DFT results

With SevenNet-0 (machine-learned potential), we obtain for Al₃Mn₂Ir (P4/mmm) a formation energy of -0.50 eV per atom.
With rVV10, we obtain for SiCl₄ (silicon(IV) chloride) (I-43m) a volume of 31.7 Å³ per atom.